Within r²SCAN+rVV10, the (100) face of MoSi2-type FeAl2 (8.9-Å-thick slab) (remark: doubtful: it includes the strain energy of another functional's geometry) is found to have a surface energy of 3.07 J/m^2.
The (100) face of tetragonal NiZnAl4 (I422, No. 97) (9.1-Å-thick slab) was studied in LDA (remark: doubtful: it includes the strain energy of another functional's geometry), where its surface energy equals 1.31 J/m^2.
The (0001) surface of alpha-Ti (P63/mmc) (18.3 Å film) was studied in PET-MAD-S 1.6 (machine-learned potential), where its surface energy equals 2.20 J/m^2. Experiment gives Ti (P63/mmc) a mean surface energy of 1.7 J/m².
The (101) face of γ-ZrH (10.9-Å-thick slab) was studied in PBEsol (remark: doubtful: it includes the strain energy of another functional's geometry), where its surface energy equals 1.71 J/m^2.
Within SevenNet-0 (machine-learned potential), the (001) surface of CdO (Fm-3m) (11.8 Å film) is found to have a surface energy of 0.52 J/m^2. In experiments on CdO (Fm-3m), the mean surface energy is 0.5 J/m² (rough surface enthalpy from heat of dissolution of powder, heat of solution calorimetry).
The (11-20) face of rhombohedral NbSiC2 (R3m, No. 160) (4.8-Å-thick slab) was studied in PBEsol, where its surface energy equals 1.99 J/m^2.
Within PW91, the (001) face of orthorhombic FeSb2 (Pnnm, No. 58) (7.8-Å-thick slab) (remark: doubtful: it includes the strain energy of another functional's geometry) is found to have a surface energy of 1.10 J/m^2.
The (110) face of chalcopyrite CuGaSe2 (I-42d, No. 122) (9.9-Å-thick slab) was studied in PBE (remark: doubtful: it includes the strain energy of another functional's geometry), where its surface energy equals 0.30 J/m^2.
The (100) face of rutile TiO2 (9.2-Å-thick slab) was studied in PBEsol, where its surface energy equals 0.83 J/m^2. In experiments on TiO2 (rutile, P42/mnm), the mean surface energy is 2.2 J/m² (calorimetry).
Within PBE, the (100) face of tetragonal ordered Hf0.5Zr0.5O2 (I-4m2, No. 119) (4.0-Å-thick slab) is found to have a surface energy of 0.81 J/m^2.
Within r2SCAN, the (110) surface of zinc-blende InSb (F-43m) (13.8 Å film) is found to have a surface energy of 0.44 J/m^2.
Within revPBE, the (010) face of orthorhombic WMoGe2Si2 (Amm2, No. 38) (7.0-Å-thick slab) (remark: doubtful: it includes the strain energy of another functional's geometry) is found to have a surface energy of 1.77 J/m^2.